Formula, System, Functional, Remark, Result
pair of neutral Ne and P atoms in vacuum, "lowest electronic state found, head-on collision, by centre-of-mass energy", scalar-relativistic CCSD(T), not checked against measurements, minimum interatomic separation R_min in a collision at 1000 eV 0.3496 Å; minimum interatomic separation R_min in a collision at 3000 eV 0.2146 Å
an isolated pair of neutral S and Ir atoms, "lowest electronic state found, head-on collision, by centre-of-mass energy", scalar-relativistic r2SCAN, not checked against measurements, minimum interatomic separation R_min in a collision at 300 eV 0.823 Å; minimum interatomic separation R_min in a collision at 1000 eV 0.590 Å; minimum interatomic separation R_min in a collision at 3000 eV 0.4158 Å
pair of neutral Mn and Kr atoms in vacuum, "lowest electronic state found, head-on collision, by centre-of-mass energy", scalar-relativistic CCSD(T), not checked against measurements, minimum interatomic separation R_min in a collision at 1 eV 2.462 Å; minimum interatomic separation R_min in a collision at 3 eV 2.032 Å; minimum interatomic separation R_min in a collision at 10 eV 1.656 Å; minimum interatomic separation R_min in a collision at 30 eV 1.346 Å; minimum interatomic separation R_min in a collision at 100 eV 1.043 Å; minimum interatomic separation R_min in a collision at 300 eV 0.805 Å
pair of neutral Ti and Lu atoms in vacuum, "lowest electronic state found, head-on collision, by centre-of-mass energy", scalar-relativistic PBE0, not checked against measurements, minimum interatomic separation R_min in a collision at 1000 eV 0.611 Å; minimum interatomic separation R_min in a collision at 3000 eV 0.4386 Å